First-principles data

We ran HSE06 on GeHf₂Te₃ (space group P3̄m1) and found that its calculated band gap is 0.00 eV.